Q: What does r2SCAN+rVV10 give for rhombohedral germanium monoselenide?
A: The density is 5.49 g/cm³ and the cohesive energy is 3.57 eV/atom.
As measured, GeSe (Pnma) has a cohesive energy of 642 kJ/mol, or 3.33 eV per atom (heats of formation). As measured, GeSe (orthorhombic, Pnma) has a density of 5.52 g/cm³.

Q: What does r2SCAN+U give for Na4NiO3 [C2/m]?
A: The calculated band gap is 1.51 eV.

Task: estimate the HSE06 hybrid DFT result for KLiBa2Ir2O9 [P63/mmc].
Answer: calculated band gap 2.16 eV

Task: estimate the HSE06 hybrid DFT result for Na2NiC4 [C2/m].
Answer: electronic permittivity 4.22, lowest optical vibration at Γ 82 cm⁻¹ and highest vibration at Γ, with the longitudinal shift 2035 cm⁻¹

Task: estimate the r2SCAN meta-GGA result for WSi2N4 [P63/mmc].
Answer: volume 10.5 Å³ per atom

Task: estimate the phonons at Γ and the response to a field (r2SCAN) result for ZnTeO4 [P2/c].
Answer: static permittivity, as AMSET was given it 13.3 and polar phonon's effective energy 55 meV

Q: What does r2SCAN meta-GGA give for Rb4CaP [P-3m1]?
A: The bulk modulus is 5 GPa.

Q: What does BSE on r2SCAN give for (NO)(B2F7) [P1]?
A: The linear dichroism of the O K edge is 15.63 Mb and the depth of the O K edge's first peak under the conduction band by the Bethe-Salpeter equation is 8.4 eV.

Q: What does r2SCAN0 give for K2Hf3O6(O2) [P21/m] (remark: without LO-TO splitting)?
A: The top optical phonon is 962 cm⁻¹.

Q: What does DD-r2SCANH with spin-orbit coupling give for SbTeI [C2/m]?
A: The excess of the least direct gap over the band gap by DD-r2SCANH is 0.37 eV.

Q: What does HSE06+D3 give for MgSi(BO3)2 [R-3]?
A: The energy of formation is -2.73 eV per atom.

Q: What does DFT (PBEsol) give for NaV2Te4 [C2/m]?
A: The energy of formation is -0.46 eV per atom.